Calculated properties

* amorphous oxide with a metal composition of In:Ga:Zn = 1:3:2, Ga atom (neighbours O at 1.82, 1.88 and 1.89 Å; nearest metal Zn at 3.05 Å; 1.66 Å from the defect) with the most spin in its sphere at an O vacancy (charge +1; the missing O was bonded to 2 Ga and 1 Zn; nearest metals Ga at 1.7 Å, Zn at 2.9 Å, Ga at 3.0 Å, Ga at 3.1 Å and Ga at 3.3 Å): r2SCAN (remark: not checked against measurements; a learned potential made the glass; this method's Ga and In couplings were 30 to 70% too small in two measured radicals; the isotropic part lacks core polarization; this form is never the stable one in HSE06) isotropic ⁶⁹Ga hyperfine coupling 2949 MHz, principal ⁶⁹Ga hyperfine value (smallest in size) 2870 MHz, principal ⁶⁹Ga hyperfine value (middle in size) 2872 MHz, principal ⁶⁹Ga hyperfine value (largest in size) 3105 MHz